MgIrCoAl(110) surface in F-43m, film thickness 12.6 Å
functional: PET-OMat-S (machine-learned potential)
surface formation energy: 1.72 J m-2

ScIrAl2(001) surface in Cmcm, film thickness 10.5 Å
functional: TM
remark: doubtful: it includes the strain energy of another functional's geometry
surface formation energy: 1.94 J m-2

TiV2Mo(110) surface in Fm-3m, film thickness 6.5 Å
functional: r2SCAN
surface formation energy: 2.45 J m-2

SrS3 in Aea2, (100) surface, 16.9 Å film
functional: LDA
remark: doubtful: it includes the strain energy of another functional's geometry
surface formation energy: 0.39 J m-2

WSi2C3(100) surface in Imm2, film thickness 7.6 Å
functional: HSE06
remark: doubtful: it includes the strain energy of another functional's geometry
surface formation energy: 1.98 J m-2

Sc3ZnAl3Si2(10-10) surface in P-62m, film thickness 11.6 Å
functional: PBEsol
surface formation energy: 1.46 J m-2

Cs2KIrF6(110) surface in Fm-3m, film thickness 6.4 Å
functional: BLYP
surface formation energy: 0.36 J m-2

Y2PtGa2(010) surface in C2/m, film thickness 4.3 Å
functional: PBEsol
surface formation energy: 1.51 J m-2